Simulation summary

orthorhombic FeTl3K2O4 in Ibam was studied in PBE+U, where its largest spin moment on one atom equals 4.120 μB.